Relaxed structures from a DFT study of interstitial Be at the As core of the 90° Shockley partial in GaAs (F-43m)

They can include metastable forms and reference structures, such as a clean host or a free molecule. Learned potentials proposed many of the starting structures, and made any amorphous part.

The defect in the dipole's cell (As288BeGa288), relaxed in r2SCAN:
577
Lattice="19.6274 -19.6999 0.0151 21.968 19.6999 -0.0305 0 0 16.0337" pbc="T T T"
As 20.439 -16.828 0.018
Ga 22.725 -15.992 0.019
As 15.677 -13.546 0.019
As 22.623 -13.539 0.014
Ga 17.992 -12.719 0.019
Ga 24.901 -12.676 0.006
As 10.976 -10.291 0.022
As 17.961 -10.259 0.015
As 24.87 -10.238 0.005
Ga 20.278 -9.44 0.012
As 20.304 -6.982 0.013
As 27.179 -7 0
Ga 15.69 -6.154 0.007
Ga 22.618 -6.159 0.011
Ga 29.483 -6.219 0.011
Ga 8.601 -6.138 0.019
As 29.526 -3.786 0.007
As 8.512 -3.673 0.024
As 15.812 -3.693 0.005
As 22.717 -3.702 0.014
As 36.226 -3.741 0.026
Ga 3.826 -2.877 0.018
Ga 18.169 -2.876 0.009
Ga 25.028 -2.871 0.014
As 18.495 -0.429 0.008
As 25.248 -0.413 0.024
As 38.244 -0.435 0.009
Ga 1.142 0.419 0.02
Ga 20.817 0.425 -0.004
Ga 27.555 0.429 0.039
As 28.136 2.828 -0.011
As 35.45 2.798 0.014
As 21.128 2.871 0.002
As 14.351 3.006 -0.001
Ga 30.608 3.52 0.008
Ga 23.465 3.702 0.004
Ga 37.745 3.693 0
Ga 16.639 3.76 0.001
As 30.597 6.033 0.001
As 16.709 6.193 0.005
As 23.58 6.158 0
Ga 32.932 6.906 -0.001
Ga 19.004 7.001 -0.002
Ga 25.914 6.965 0.001
As 12.135 9.433 -0.017
As 19.024 9.446 0
As 25.95 9.428 -0.002
Ga 14.434 10.232 0.02
Ga 28.28 10.237 0.005
Ga 21.325 10.266 -0.006
As 14.408 12.668 0.049
As 21.289 12.719 -0.009
As 28.254 12.707 -0.006
Ga 16.684 13.519 0.002
Ga 23.592 13.537 -0.011
As 23.491 15.993 -0.018
Ga 18.861 16.81 -0.003
Ga 31.822 -2.992 0.071
As 32.083 -0.567 0.109
As 3.488 -0.421 0.073
Ga 35.901 0.34 0.105
Ga 7.906 0.419 0.072
Ga 13.885 0.624 0.259
Ga 11.624 0.623 1.329
As 12.23 -3.582 1.867
As 10.964 2.942 1.908
As 16.993 -16.825 2.023
Ga 19.288 -15.988 2.024
As 19.172 -13.535 2.019
As 26.048 -13.496 1.996
Ga 14.465 -12.763 2.024
Ga 21.473 -12.713 2.016
As 14.462 -10.277 2.016
As 21.435 -10.259 2.013
As 28.312 -10.242 1.993
Ga 30.624 -9.479 2
Ga 9.817 -9.42 2.027
Ga 16.792 -9.444 2.021
Ga 23.735 -9.431 2.013
As 30.615 -7.055 2
As 16.827 -6.974 2.027
As 23.756 -6.981 2.011
As 9.828 -6.921 2.018
Ga 19.161 -6.161 2.021
Ga 26.062 -6.173 2.003
Ga 12.172 -6.072 1.952
As 5.036 -3.682 2.03
As 19.275 -3.7 2.03
As 26.142 -3.721 2.003
Ga 21.608 -2.866 2.022
Ga 28.447 -2.93 2.002
Ga 14.664 -2.824 1.99
Ga 35.134 -2.833 2.031
As 28.698 -0.477 1.961
As 34.64 -0.462 2.01
As 21.861 -0.412 2.034
Ga 17.468 0.424 2.034
Ga 24.182 0.439 2.027
Ga 39.341 0.425 1.996
As 4.244 2.874 2.008
As 17.706 2.875 2.008
As 24.608 2.873 2.009
Ga 34.191 3.533 2.017
Ga 20.014 3.704 2.01
Ga 26.997 3.672 2.01
Ga 6.493 3.767 1.969
Ga 13.209 3.834 1.978
As 34.103 6.044 2.002
As 27.079 6.137 2.006
As 20.125 6.159 2.004
As 13.268 6.251 2.004
Ga 29.445 6.897 2.017
Ga 8.706 7.029 1.954
Ga 15.575 6.999 2.009
Ga 22.437 6.987 2.004
As 15.583 9.433 2.016
As 22.475 9.444 2
As 29.467 9.396 2.004
Ga 17.875 10.257 2.003
Ga 24.791 10.263 2
As 17.84 12.701 2
As 24.769 12.725 1.997
Ga 20.129 13.527 1.997
Ga 27.087 13.552 2
As 20.03 15.976 1.991
Ga 22.309 16.809 1.988
As 22.029 19.269 1.993
Ga 32.888 -6.202 2.066
As 32.874 -3.763 2.123
Ga 7.352 -2.811 2.067
As 15.17 -0.404 2.07
Ga 4.656 0.429 2.068
As 31.73 2.728 2.074
As 7.042 -0.352 2.208
Ga 31.032 0.342 2.159
As 11.744 -0.367 3.664
Ga 11.17 -2.768 3.923
Ga 27.636 0.382 3.947
Ga 35.909 0.374 3.87
Ga 9.858 3.82 3.939
As 20.448 -16.824 4.029
Ga 22.732 -15.987 4.027
As 15.689 -13.542 4.022
As 22.621 -13.539 4.021
Ga 18.003 -12.716 4.022
Ga 24.909 -12.711 4.014
As 10.98 -10.282 4.028
As 17.972 -10.258 4.02
As 24.867 -10.267 4.013
Ga 27.162 -9.464 4.001
Ga 13.3 -9.406 4.011
Ga 20.288 -9.438 4.019
As 20.32 -6.981 4.018
As 27.158 -7.034 4.006
As 13.317 -6.913 3.991
Ga 29.469 -6.313 4.002
Ga 22.633 -6.151 4.015
Ga 15.67 -6.121 4.029
Ga 8.675 -6.03 4.028
As 29.468 -3.905 3.985
As 15.758 -3.651 4.041
As 22.744 -3.697 4.015
As 36.256 -3.748 4.008
As 8.698 -3.516 4.035
Ga 3.805 -2.89 4.026
Ga 18.136 -2.856 4.031
Ga 25.061 -2.871 4.008
As 3.482 -0.43 4.03
As 25.315 -0.42 4.003
As 38.254 -0.428 3.991
Ga 1.159 0.425 4.016
As 28.144 2.812 4.022
As 35.464 2.823 4.012
As 14.281 2.886 3.967
As 21.133 2.876 4.016
As 7.576 2.998 3.996
Ga 16.58 3.696 4.006
Ga 23.472 3.712 4.011
Ga 37.766 3.699 3.992
As 16.681 6.147 4.009
As 30.602 6.058 4.048
As 9.848 6.247 3.952
As 23.589 6.17 4.008
Ga 32.943 6.92 4.005
Ga 12.14 7.038 4.006
Ga 18.982 6.972 4.006
Ga 25.924 6.986 4.005
As 19.014 9.422 4.003
As 12.132 9.462 4.008
As 25.97 9.454 4.002
Ga 14.439 10.236 4.015
Ga 21.315 10.252 4.005
Ga 28.307 10.276 3.999
As 14.421 12.667 4.026
As 21.284 12.705 4.001
As 28.311 12.766 3.996
Ga 16.699 13.513 4.007
Ga 23.585 13.526 4
As 23.478 15.981 3.995
Ga 18.884 16.816 3.995
Ga 31.69 -3.017 4.144
As 18.458 -0.407 4.091
Ga 14.044 0.419 4.061
Ga 20.798 0.43 4.06
Ga 30.588 3.557 4.079
Ga 8.063 0.614 4.273
As 31.2 -0.616 4.589
Ga 10.322 0.615 5.359
As 28.924 -0.604 5.768
As 34.899 -0.459 5.902
As 10.942 2.937 5.921
As 16.984 -16.825 6.035
Ga 19.285 -15.991 6.035
As 19.169 -13.536 6.031
As 26.047 -13.494 6.032
Ga 14.511 -12.713 6.023
Ga 21.472 -12.715 6.028
As 21.435 -10.26 6.025
As 14.485 -10.242 6.013
As 28.313 -10.243 6.006
Ga 30.616 -9.459 6.029
Ga 9.819 -9.415 6.03
Ga 16.813 -9.429 6.023
Ga 23.736 -9.432 6.016
As 16.848 -6.967 6.018
As 23.759 -6.982 6.019
As 30.612 -7.033 6.029
As 9.827 -6.919 6.032
Ga 19.18 -6.153 6.022
Ga 26.067 -6.183 6.014
Ga 12.169 -6.07 6.014
As 5.016 -3.71 6.022
As 19.301 -3.695 6.02
As 26.143 -3.737 6.012
As 12.218 -3.576 6.011
Ga 28.452 -2.999 5.974
Ga 21.638 -2.861 6.022
Ga 35.113 -2.921 5.996
Ga 7.322 -2.835 6.022
As 21.949 -0.413 6.032
Ga 24.281 0.435 6.021
Ga 39.344 0.425 5.991
As 4.24 2.886 6.02
As 17.683 2.871 6.018
As 24.611 2.88 6.014
Ga 13.231 3.739 5.978
Ga 20.003 3.7 6.014
Ga 26.979 3.689 5.995
Ga 34.264 3.67 6.019
Ga 6.503 3.768 6.028
As 34.162 6.137 6.01
As 13.255 6.184 5.997
As 20.117 6.157 6.013
As 27.077 6.152 6.01
Ga 8.71 7.022 5.972
Ga 15.556 6.978 6.008
Ga 22.432 6.982 6.01
Ga 29.427 6.951 6.02
As 15.577 9.415 6.012
As 22.472 9.438 6.009
As 29.459 9.432 6.011
Ga 17.874 10.235 6.006
Ga 24.789 10.253 6.007
As 17.848 12.677 5.999
As 24.761 12.712 6.004
Ga 20.131 13.526 6.005
Ga 27.079 13.529 5.998
As 20.038 15.979 5.999
Ga 22.317 16.818 6.003
As 22.054 19.282 6.005
Ga 32.913 -6.262 6.052
As 32.887 -3.835 6.086
Ga 14.623 -2.793 6.066
As 6.792 -0.413 6.107
Ga 4.502 0.433 6.054
Ga 17.291 0.43 6.086
As 31.932 2.797 6.093
As 14.9 -0.338 6.207
Ga 32.631 0.406 6.294
As 10.194 -0.397 7.677
Ga 10.823 -2.795 7.927
Ga 27.908 0.415 7.914
Ga 35.95 0.368 7.912
Ga 9.871 3.788 7.939
As 20.449 -16.824 8.042
Ga 22.732 -15.986 8.041
As 15.684 -13.538 8.034
As 22.629 -13.531 8.033
Ga 18.001 -12.712 8.036
Ga 24.908 -12.666 8.024
As 10.983 -10.267 8.039
As 17.97 -10.25 8.032
As 24.882 -10.225 8.023
Ga 13.312 -9.429 8.02
Ga 20.288 -9.431 8.029
Ga 27.185 -9.418 8.01
As 13.349 -6.951 7.998
As 20.323 -6.971 8.029
As 27.207 -6.974 8.019
Ga 29.516 -6.182 8.03
Ga 8.601 -6.136 8.038
Ga 15.695 -6.147 8.025
Ga 22.642 -6.145 8.025
As 36.252 -3.788 7.987
As 8.511 -3.671 8.044
As 15.814 -3.688 8.022
As 22.764 -3.685 8.025
As 29.575 -3.729 8.021
Ga 3.832 -2.879 8.04
Ga 18.171 -2.87 8.026
Ga 25.092 -2.855 8.015
As 18.497 -0.423 8.026
As 25.494 -0.414 7.956
As 38.264 -0.438 7.994
Ga 20.822 0.43 8.011
As 35.461 2.812 8.018
As 7.628 2.891 8.011
As 21.131 2.876 8.019
As 28.19 2.856 7.974
As 14.346 3.007 8.016
Ga 30.606 3.615 8.038
Ga 23.469 3.71 8.013
Ga 37.766 3.701 8.014
Ga 16.633 3.765 8.017
As 30.606 6.099 8.017
As 9.84 6.219 7.971
As 16.705 6.197 8.017
As 23.58 6.164 8.016
Ga 32.947 6.94 8.012
Ga 12.137 7.004 8
Ga 19.001 7.003 8.017
Ga 25.915 6.969 8.015
As 12.132 9.433 8.008
As 19.023 9.448 8.018
As 25.95 9.431 8.015
Ga 14.439 10.207 8.019
Ga 28.28 10.24 8.021
Ga 21.325 10.266 8.014
As 14.421 12.635 8.035
As 21.292 12.717 8.012
As 28.254 12.71 8.013
Ga 16.702 13.475 7.998
Ga 23.596 13.536 8.011
As 23.496 15.992 8.009
Ga 18.874 16.798 7.998
Ga 31.899 -3.013 8.149
As 3.506 -0.421 8.101
Ga 1.165 0.423 8.061
Ga 7.904 0.421 8.097
Ga 13.876 0.627 8.276
As 32.462 -0.623 8.568
Ga 11.617 0.622 9.357
As 34.719 -0.613 9.773
As 12.231 -3.581 9.885
As 10.962 2.943 9.927
As 16.993 -16.823 10.041
Ga 19.291 -15.986 10.044
As 19.173 -13.533 10.038
As 26.047 -13.495 10.014
Ga 14.469 -12.758 10.038
Ga 21.475 -12.708 10.034
As 14.465 -10.272 10.031
As 21.442 -10.253 10.031
As 28.307 -10.242 10.012
Ga 30.611 -9.476 10.025
Ga 9.819 -9.415 10.048
Ga 16.796 -9.441 10.037
Ga 23.743 -9.421 10.031
As 16.833 -6.97 10.041
As 23.773 -6.969 10.028
As 30.602 -7.05 10.033
As 9.829 -6.918 10.038
Ga 19.168 -6.155 10.033
Ga 26.081 -6.154 10.023
Ga 12.173 -6.071 9.97
As 19.291 -3.694 10.038
As 26.182 -3.7 10.022
Ga 35.127 -3.027 10.001
Ga 21.628 -2.858 10.021
Ga 28.497 -2.911 10.033
Ga 14.664 -2.823 10.006
As 28.813 -0.458 9.991
As 21.933 -0.408 10.005
Ga 17.464 0.43 10.045
Ga 24.29 0.43 9.952
Ga 39.31 0.426 10.008
As 4.246 2.874 10.03
As 17.704 2.882 10.023
As 24.63 2.873 10.005
Ga 34.165 3.551 10.012
Ga 20.013 3.71 10.023
Ga 27.015 3.664 10.009
Ga 6.493 3.768 9.99
Ga 13.207 3.833 9.997
As 27.088 6.133 10.012
As 34.106 6.057 10.011
As 13.268 6.249 10.022
As 20.122 6.164 10.022
Ga 29.445 6.917 10.041
Ga 8.703 7.029 9.972
Ga 15.576 6.995 10.025
Ga 22.436 6.988 10.021
As 15.584 9.426 10.029
As 22.474 9.444 10.021
As 29.466 9.41 10.025
Ga 17.874 10.254 10.024
Ga 24.791 10.262 10.02
As 17.837 12.699 10.023
As 24.768 12.723 10.019
Ga 20.126 13.525 10.015
Ga 27.087 13.55 10.022
As 20.022 15.976 10.008
Ga 22.302 16.811 10.007
As 22.005 19.271 10.013
Ga 32.911 -6.332 10.077
As 32.899 -3.928 10.14
As 5.037 -3.684 10.053
Ga 7.352 -2.811 10.089
As 15.166 -0.402 10.085
Ga 4.661 0.429 10.097
As 31.712 2.789 10.078
As 7.045 -0.352 10.233
Ga 31.095 0.403 10.289
As 11.749 -0.37 11.685
Ga 11.172 -2.77 11.942
Ga 27.619 0.442 11.914
As 20.447 -16.824 12.048
Ga 22.732 -15.985 12.046
As 15.673 -13.559 12.038
As 22.623 -13.535 12.039
Ga 17.991 -12.727 12.04
Ga 24.912 -12.702 12.032
As 10.981 -10.287 12.046
As 17.965 -10.266 12.036
As 24.876 -10.254 12.032
Ga 13.3 -9.409 12.028
Ga 20.282 -9.443 12.034
Ga 27.173 -9.439 12.02
As 20.317 -6.985 12.032
As 27.182 -6.999 12.029
As 13.318 -6.915 12.008
Ga 22.63 -6.151 12.027
Ga 29.488 -6.225 12.037
Ga 15.671 -6.122 12.043
Ga 8.675 -6.031 12.049
As 29.529 -3.788 12.046
As 22.743 -3.695 12.022
Ga 3.797 -2.889 12.045
Ga 18.142 -2.855 12.037
Ga 25.06 -2.867 12.013
As 3.464 -0.43 12.048
As 25.307 -0.41 11.986
As 38.133 -0.436 11.952
Ga 1.137 0.422 12.036
Ga 20.828 0.426 12.034
Ga 35.74 0.371 11.961
As 28.155 2.844 12.041
As 35.418 2.821 12.007
As 14.282 2.885 11.984
As 21.14 2.874 12.022
As 7.577 2.998 12.015
Ga 16.58 3.699 12.024
Ga 23.479 3.701 12.013
Ga 37.745 3.679 12.004
Ga 9.857 3.82 11.958
As 9.847 6.246 11.968
As 16.68 6.151 12.03
As 23.592 6.162 12.018
Ga 32.94 6.912 12.026
Ga 12.138 7.035 12.023
Ga 18.981 6.976 12.027
Ga 25.929 6.974 12.018
As 19.009 9.427 12.028
As 25.972 9.445 12.018
As 12.132 9.457 12.024
Ga 14.447 10.203 12.043
Ga 21.312 10.253 12.024
Ga 28.306 10.275 12.023
As 21.276 12.708 12.022
As 28.311 12.764 12.018
Ga 16.691 13.508 12.032
Ga 23.579 13.526 12.018
As 23.469 15.982 12.015
Ga 18.861 16.812 12.004
As 15.763 -3.651 12.053
As 36.234 -3.745 12.052
As 8.699 -3.517 12.055
Ga 31.823 -3.006 12.129
As 18.477 -0.407 12.086
Ga 14.047 0.418 12.079
Ga 30.615 3.571 12.126
As 30.598 6.067 12.069
As 14.431 12.622 12.063
As 32.064 -0.583 12.263
Ga 8.067 0.614 12.296
Ga 10.322 0.615 13.375
As 10.944 2.937 13.937
As 16.959 -16.833 14.047
Ga 19.266 -16.003 14.047
As 19.157 -13.547 14.047
As 26.046 -13.494 14.048
Ga 14.488 -12.742 14.044
Ga 21.461 -12.726 14.044
As 14.472 -10.264 14.029
As 21.423 -10.272 14.041
As 28.311 -10.244 14.022
Ga 30.612 -9.458 14.039
Ga 9.819 -9.424 14.05
Ga 16.801 -9.442 14.038
Ga 23.722 -9.446 14.032
As 16.839 -6.978 14.033
As 23.731 -7.001 14.036
As 30.608 -7.032 14.044
As 9.828 -6.926 14.05
Ga 19.171 -6.16 14.034
Ga 26.033 -6.209 14.032
Ga 12.169 -6.074 14.031
As 26.071 -3.772 14.037
As 5.013 -3.711 14.037
As 19.291 -3.702 14.031
As 12.222 -3.579 14.028
Ga 28.366 -3.035 14.04
Ga 21.626 -2.869 14.029
Ga 7.319 -2.833 14.038
As 28.324 -0.581 14.006
As 21.923 -0.42 14.031
Ga 24.24 0.441 14.014
Ga 39.246 0.411 13.993
As 4.24 2.884 14.036
As 17.687 2.869 14.032
As 24.601 2.879 14.028
Ga 13.233 3.736 13.996
Ga 20.008 3.693 14.025
Ga 26.969 3.681 14.03
Ga 6.501 3.768 14.044
As 27.074 6.145 14.03
As 34.137 6.089 14.028
As 13.257 6.181 14.013
As 20.12 6.151 14.028
Ga 8.708 7.021 13.987
Ga 15.558 6.977 14.036
Ga 22.436 6.974 14.024
As 22.472 9.432 14.024
As 29.459 9.422 14.034
Ga 17.868 10.248 14.031
Ga 24.789 10.247 14.022
As 17.833 12.695 14.035
As 24.76 12.708 14.018
Ga 20.119 13.535 14.024
Ga 27.076 13.529 14.016
As 20.015 15.99 14.018
Ga 22.297 16.822 14.017
As 21.989 19.281 14.006
Ga 32.915 -6.282 14.077
As 32.9 -3.867 14.112
Ga 35.102 -2.889 14.059
Ga 14.628 -2.794 14.08
As 6.785 -0.413 14.121
As 34.892 -0.438 14.069
Ga 4.496 0.429 14.067
Ga 17.307 0.426 14.092
As 31.89 2.625 14.083
Ga 34.205 3.603 14.052
Ga 29.428 6.938 14.051
As 15.576 9.415 14.051
Ga 30.627 -0.373 14.209
As 14.914 -0.34 14.219
Be 32.867 0.449 14.163
As 10.194 -0.396 15.687
Ga 10.823 -2.795 15.941
Ga 13.304 -9.443 16.037
Ga 27.173 -9.438 16.027
As 13.345 -6.962 16.015
As 7.63 2.891 16.025
Ga 9.872 3.79 15.954
As 9.841 6.221 15.986
Ga 12.139 7.004 16.013
